1. amorphous InGaZnO4 (cooled at 3 K/ps), In atom (bonded to 5 O; 3.86 Å from the defect) at an O vacancy holding two H (charge 0; as two H on metals; the missing O was bonded to 3 Ga; nearest metals Ga at 1.6 Å, Ga at 2.1 Å, Ga at 2.8 Å, Ga at 2.9 Å and Zn at 3.3 Å): r2SCAN meta-GGA (remark: not checked against measurements; a learned potential made the glass; includes a lasting rearrangement of the glass; with the core hole its sign may differ) initial-state In 1s binding-energy shift (relative to its element's mean in the defect-free film) -0.22 eV, initial-state In 1s binding-energy shift (relative to the same atom without the defect) -0.23 eV
2. monoclinic HfO2, N interstitial, charge +2, spin 1/2, about C1 symmetry, nucleus: Hf with 7 O at 2.06 to 2.27 Å and 1 N at 2.40 Å, 2.4 Å from the atom with the most spin: DD-PBE0 on HSE06 geometries net spin on the atom (in its Voronoi cell) -0.007 electrons
3. gaseous tris(N,N'-diisopropylformamidinato)yttrium (Y(iPr-fmd)3), N atom (bonded to 2 C and Y; one of 6 alike), single molecule in vacuum: HSE06 ΔSCF on r2SCAN+rVV10 geometries (remark: its lab check passed, but lacked some of these elements) core-level N 1s binding energy (from the vacuum level, calibrated to one measured line) 402.73 eV, core-level N 1s binding-energy shift (relative to N bonded to 3 H in gaseous NH3) -2.79 eV
4. ordered Mg0.5Hg0.5 (Pm-3m, no. 221): PBEsol + Boltzmann transport with electron-phonon scattering (remark: the same calculation in r2SCAN missed its lab check on Hall coefficients for a constant mean free path; may not be converged; the functionals disagree on the Hall coefficient's sign; the phonons aren't converged) ordinary weak-field Hall coefficient at 295 K (negative if electron-like) 0.056 ×10⁻¹⁰ m³/C, phonon-limited Hall mobility at 295 K 0.92 cm²/(V s)
5. antipolar Pbca phase of ZrO2 with Sc substituted on 6.25% of the cation sites and 1.56% of the O sites vacant for charge compensation, on a (111) polar-phase template at 0% epitaxial strain, in its own energetically favored orientation, one Zr30Sc2O63 quasirandom configuration: r2SCAN+rVV10 effective coordination number of Sc 6.3, mean bond length of Sc 2.145 Å, effective coordination number of Zr 6.8, mean bond length of Zr 2.147 Å, effective coordination number of O 3.4, mean bond length of O 2.145 Å
6. RP-structured Sr4Ti3O10, (001) film at +3% biaxial strain, space group Aea2, the ideal Ruddlesden-Popper cell's axes a ≤ b, single domain at 0 K and fixed strain: DFT (PBEsol) (remark: the same calculation in r2SCAN+rVV10 missed its lab check; the Ruddlesden-Popper cell can't hold tilts that may lower it; the cell is polar, so this may be a frozen ferroelectric's response) lowest principal static permittivity 27.0, middle principal static permittivity 38.3, highest principal static permittivity 60.8
7. α-cristobalite SiO2(101) with 4.9 single silanols per nm², band of the Si-O stretch of OH bonded to Si (mixed with the motion of the slab's own bonds; the lower in wavenumber of 2 such; one mode per cell) at the reacting site after the step O-H* + HfCl4 → O-HfCl3* + HCl, 1.6 nm² cell: DFT (PBEsol) (remark: not checked against measurements; the product may have lower forms; rough, from few k-points) infrared intensity (per cell, summed over both in-plane directions) 120 km/mol
8. removal of one chlorine atom from an isolated AlCl2(NiPr2) molecule to leave AlCl(NiPr2): ωB97M-V//ωB97X-D3(BJ) (remark: not checked against measurements) bond dissociation energy at 0 K 5.21 eV
9. polar orthorhombic (Pca21) ZrO2 with Y on 6.25% of the cation sites, Gd on 6.25% of the cation sites and compensating vacancies on 3.12% of the O sites, stress-free, one quasi-random Zr28Y2Gd2O62 cell: r2SCAN+rVV10 (remark: a more distorted form of the stress-free polar phase is lower) density 6.017 g/cm³, effective polar phonon frequency 283 cm-1
10. GaN, F interstitial, -1 charge state, 1 × 10²⁰ defects per cm³, excluding scattering by free carriers, isotropic average: PBEsol (partly with r2SCAN force constants) + T-matrix and Boltzmann transport (remark: the same calculation in r2SCAN missed its lab check on dopants that give free carriers; the defect's scattering is probably a little low) lattice thermal conductivity at 300 K (free paths limited by boundaries to 20 nm) 17.8 W/(m K), lattice thermal conductivity at 300 K (free paths limited by boundaries to 100 nm) 43.7 W/(m K), lattice thermal conductivity at 300 K (free paths limited by boundaries to 1000 nm) 90.5 W/(m K)
11. the reaction MoO(CH3)* → MoO* + CH3* on Mo(110): r2SCAN+rVV10//rev-vdW-DF2 (remark: this method puts whole depositions too far uphill) reaction energy (each species adsorbed separately) 0.03 eV
12. Ru (P63/mmc), S on Ru's site: RPBE + defect scattering theory residual resistivity in the dilute limit (averaged over directions) 9.63 μΩ cm per at.%
13. β-Si3N4(0001) covered with NH2 (6.0 nm⁻²) and NH (6.0 nm⁻²), band of the scissor of NH2 bonded to Mo (one mode per cell) at the reacting site after the step N-MoF5* + NH3 → N-MoF4(NH2)* + HF (earlier: MoF6 binds at N-H and loses F as HF; one surface proton had also moved), A_cell = 1.5 nm²: rev-vdW-DF2 (remark: such values missed their lab check in r2SCAN+rVV10; the product may have lower forms) harmonic wavenumber 1479 cm-1
14. amorphous phase of In-Ga-Zn-O with 1:4:1 cation stoichiometry, Ga atom (bonded to 4 O; 3.97 Å from the defect) at interstitial H (charge -1; as a hydroxyl; nearest metals Ga at 2.4 Å, Ga at 2.5 Å, In at 2.6 Å, Ga at 2.7 Å and In at 2.9 Å): HSE06 on r2SCAN geometries (remark: such values missed their lab check; a learned potential made the glass; metals trap two of the electrons, and in HSE06 such forms are almost never as stable as charge +1; includes a lasting rearrangement of the glass) quadrupole coupling C_Q of ⁷¹Ga 16.7 MHz
15. tetragonal (P42/nmc) ZrO2 co-doped with 6.25 at.% Ga and 6.25 at.% Ta (cation basis), σ = 0, single SQS configuration, Zr28Ga2Ta2O64: DFT-LDA (remark: the same calculation in r2SCAN+rVV10 missed its lab check; the cell is held, and may deform if free) mean static permittivity (at fixed strain) 45.5, lowest principal static permittivity (at fixed strain) 19.6, middle principal static permittivity (at fixed strain) 51.1, highest principal static permittivity (at fixed strain) 65.6
16. the reaction CH2CH* + O* → CH2C* + OH* on Ir(211): rev-vdW-DF2 (remark: not checked against measurements) reaction energy (each species adsorbed separately) 0.12 eV
17. the gas-phase ion-pair formation e⁻ + SiH4 → SiH3⁺ + H⁻ + e⁻: CCSD(T)//ωB97X-D3(BJ) (remark: not checked against measurements) thermochemical threshold energy at 0 K 11.27 eV
18. Si(100)-(2×1) slab with one OH at the same end of every dimer in a row and one H at the opposite end, C atom (in C4H8O; bonded to 2 H and 2 C; one of 2 alike) of reacted butanal (inserted into a surface Si-Si bond), at a coverage of 0.85/nm²: r2SCAN ΔSCF on r2SCAN+rVV10 geometries (remark: not checked against measurements; other products may be lower) core-level C 1s binding-energy shift (relative to C bonded to 2 H and 2 C in gaseous butanal, 1.52 and 1.52 Å from its heavy neighbours) -1.40 eV, initial-state part of the C 1s shift (relative to C bonded to 2 H and 2 C in gaseous butanal, 1.52 and 1.52 Å from its heavy neighbours) -0.06 eV, final-state (screening) part of the C 1s shift (relative to C bonded to 2 H and 2 C in gaseous butanal, 1.52 and 1.52 Å from its heavy neighbours) -1.34 eV
19. ruthenium adatom on tungsten (100): transition-state theory on RPBE with r2SCAN+rVV10's prefactor (remark: the same calculation in r2SCAN+rVV10 missed its lab check on barriers; the prefactor is assumed, and may be tenfold off) rate per path of exchange with a surface atom (25 °C) 1.6e-17 s⁻¹, rate per path of exchange with a surface atom (100 °C) 1.2e-11 s⁻¹, rate per path of exchange with a surface atom (250 °C) 5.7e-05 s⁻¹, rate per path of exchange with a surface atom (400 °C) 0.29 s⁻¹
20. K-doped monoclinic ZrO2 (P21/c) with K on 6.25% of cation sites and charge-compensating vacancies on 4.69% of O sites, σ = 0, single SQS configuration, Zr30K2O61: r2SCAN+rVV10 monoclinic angle 98.7 degrees, volume per cation site 35.35 Å³
21. rock salt Ga0.75Sc0.25N with In on 8.33% of the cation sites, stress-free, one quasi-random Ga32Sc12In4N48 cell: HSE06 on r2SCAN+rVV10 geometries (remark: the same calculation in r2SCAN+rVV10 missed its lab check) energy relative to the wurtzite phase 521.9 meV per formula unit
22. zinc-blende CdS (F-43m), P on Cd's site, with chemical potentials relative to the elements of 0 eV for P and 0 eV for Cd: r2SCAN with HSE06 band edges (remark: not checked against measurements) formation energy with Fermi level at valence band top (charge +2) 1.07 eV, formation energy with Fermi level at valence band top (charge +1) 1.83 eV, formation energy with Fermi level in mid gap 2.88 eV
23. self-trapped holes (a peroxide at charge +2) in amorphous Ga-Zn oxide (Ga:Zn = 5:1), on atoms within a few Å of an O site at the top of the valence band, originally bonded to Ga at 1.86 Å, Zn at 1.96 Å, Zn at 1.97 Å, Ga at 2.14 Å: HSE06 (relaxed in HSE06) (remark: a learned potential made the glass; not checked against measurements, and a related check on crystals missed; one site in one model) transition level below conduction band (+2/0) 2.43 eV, transition level below conduction band (+2/+1) 2.31 eV, transition level below conduction band (+1/0) 2.56 eV, transition level above valence band (+2/0) 1.00 eV, transition level above valence band (+2/+1) 1.12 eV, transition level above valence band (+1/0) 0.87 eV
24. gas-phase dissociative ionization e⁻ + (SiMe2O)3 → C5H15O3Si3 (SMILES C[Si]1O[Si](C)(C)O[Si](C)(C)O1) + CH3⁺ + 2 e⁻, parent molecule: hexamethylcyclotrisiloxane: B2GP-PLYP-D3(BJ)//ωB97X-D3(BJ) (remark: not checked against measurements) thermochemical threshold energy at 0 K 13.79 eV